Computed values

When a substrate-free HfO2 film 6 cation layers thick, cut parallel to the (100) plane of the antipolar Pbca crystal (Miller indices referred to a 10.0 × 5.2 × 5.0 Å cell, 2 HCl adsorbed per 26 Å² surface cell on each side) is calculated with HSE06 on r2SCAN+rVV10 geometries (remark: not checked against measurements; sensitive to the arrangement of H), the size of the vacuum-level shift from one face to the other is 0.00 eV and the ionization energy shift with respect to the bare film (referenced to the bulk band edge, average of both faces) is 0.94 eV.
We ran ωB97M-V//ωB97X-D3(BJ) on the ligand-exchange channel leading from Si(CH3)3(N(CH3)2) + Si2H6 to SiH(CH3)2(N(CH3)2) + CH3SiH2SiH3 in the gas phase (remark: not checked against measurements) and found that its enthalpy barrier at 298 K with respect to the free reactants on the singlet potential energy surface is 273.7 kJ mol⁻¹.
We ran r2SCAN+rVV10 on the band of the rock of NH2 bonded to Si (the lower in wavenumber of 2 such; 2 modes per cell) at the reacting site after the step N-H* + SiMe3(NMe2) → N-SiMe2(NMe2)* + CH4 on β-Si3N4(0001) covered with NH2 (6.0 nm⁻²) and NH (6.0 nm⁻²) (in-plane cell area of 1.5 nm²) (remark: not checked against measurements; the product may have lower forms; less sure, as it couples to atoms that were held) and found that its infrared intensity per cell for polarization perpendicular to the surface is 3.6 km/mol.
When the gas-phase dissociation MeOCH2CH2OMe → CH2OMe + CH2OMe (parent molecule: 1,2-dimethoxyethane) is calculated with ωB97M-V//ωB97X-D3(BJ) (remark: not checked against measurements), the bond dissociation energy at 0 K is 3.46 eV.
When atomic O adsorbed on Al-terminated θ-CuAl2(001) is calculated with r2SCAN+rVV10//rev-vdW-DF2 (remark: the same calculation in rev-vdW-DF2 missed its lab check), the ΔE_f [H2O(g)/H2(g) reference] is -2.21 eV.
We ran DFT-r2SCAN on cleavage along a (10-10) plane doped with B at Al sites in aluminum nitride [P63mc, hexagonal] (WZ structure, 1 B per 4 primitive 2D cells (1.62 per nm²), cell charge q = 0, layer spacing at the cut 1.79 Å, Al and N outermost on each face, B in the still intact crystal) and found that its Bader charge on B is 2.16 e, its minimum B-N distance is 1.666 Å and its expansion perpendicular to the sheet is -0.09 Å.
When an O atom (neighbours Ga at 1.81 Å (which has 4 O), Ga at 1.83 Å (4 O), In at 2.19 Å (6 O); 1.63 Å from the defect) at an O vacancy (charge +2; the missing O was bonded to 1 In and 3 Ga; nearest metals In at 2.0 Å, Ga at 2.3 Å, Ga at 2.5 Å, Ga at 2.6 Å and Ga at 2.9 Å) in amorphous In-Ga oxide (In:Ga = 1:1) (1 eV broadening, energy scale calibrated to ZnO's measured peak) is calculated with r2SCAN with half a core hole (remark: such values missed their lab check; a learned potential made the glass), the energy of the 5th of 6 peaks in the oxygen K-edge X-ray absorption spectrum is 545.3 eV and the energy of the 6th of 6 peaks in the oxygen K-edge X-ray absorption spectrum is 547.2 eV.
We ran HISS on a Si vacancy near the interface of SiO2 on Si0.75Ge0.25(001) strained to Si (3.3 Å into the Si0.75Ge0.25 from interface 2, at a site bonded to 1 Ge + 3 Si, Fermi level at the VBM of Si0.75Ge0.25, against Si) (remark: one site in one model; the defect moves or rebonds away from this site; a lower state of another sort isn't counted; not converged with the cell's size; not checked against measurements) and found that its defect formation energy in charge state +2 is 3.69 eV.